{"compound": "Hf₁₅Ru", "space_group": "Pm-3m", "method": "SG4", "D(E) averaged from about 0.4 eV below to about 0.4 eV above EF [states/eV per atom]": 1.373}